Calculated properties

gallium dangling bond back-bonded to three N atoms with an Cl atom added, near the interface of SiO₂ on the polar faces of GaN, in the GaN, 0.6 Å away from interface 1 with SiO₂, gallium face (0001) by HSE06 (remark: one site in one model; one charge is only metastable; a lower structure may be missing; the passivant also bonds to other atoms; this method missed its lab check) → transition level above valence band of GaN (+2/+1) -0.02 eV
Si on Ga's site with added H near the interface of Al2O3 on GaN(0001), in the GaN, 0.9 Å away from interface 1 with Al₂O₃, gallium face (0001) by HSE06 (remark: one site in one model; the passivant doesn't stay bonded at the defect; this method missed its lab check) → transition level above valence band of GaN (+2/0) 2.66 eV
a Ga vacancy near the interface of Al2SiO5 on GaN(0001), 1.5 Å into the GaN from interface 2, the N face, (000-1), of GaN against Al2SiO5, at a site bonded to 4 N by r2SCAN (remark: one site in one model; a metastable level in HSE06; the defect moves or rebonds away from this site; the same calculation in HSE06 missed its lab check) → transition level above valence band of GaN (+2/-1) 1.18 eV, transition level above valence band of GaN (+1/0) 1.41 eV
near-interface N dangling bond with two Si back bonds for Si₃N₄ on polar-oriented GaN, N-face (000-1) GaN/a-Si₃N₄ interface 2, 4.6 Å into the Si₃N₄ by TASK (remark: one site in one model; one charge is only metastable; the glass itself may hold the carrier; the defect moves or rebonds away from this site; the same calculation in HSE06 missed its lab check) → transition level above valence band of GaN (+1/0) 0.08 eV
O on N's site with added H near the interface of pseudomorphic Al0.25Ga0.75N on GaN(0001), in the GaN, 4.2 Å away from interface 1 with Al₀.₂₅Ga₀.₇₅N, gallium face (0001) by TASK (remark: one site in one model; the passivant doesn't stay bonded at the defect; the same calculation in HSE06 missed its lab check) → transition level above valence band of GaN (+2/0) 1.92 eV
an O vacancy with added H near the interface of HfO2 on GaN(0001), 0.8 Å into the amorphous HfO2 from interface 1, the Ga face, (0001), of GaN against HfO2 by HISS (remark: one site in one model; a metastable level in HSE06; includes a wider rearrangement of the stack; the same calculation in HSE06 missed its lab check) → transition level above valence band of GaN (0/-1) 3.15 eV
Ga-vacancy defect near the interface of a pseudomorphically strained Al₀.₅Ga₀.₅N epilayer on GaN(0001), Al₀.₅Ga₀.₅N side, 1.6 Å from interface 1, adjacent GaN (0001) with Ga polarity, 4 N bonded site by r2SCAN (remark: one site in one model; one charge is only metastable; a broken-symmetry spin state; the same calculation in HSE06 missed its lab check) → transition level above valence band of GaN (+1/0) -0.04 eV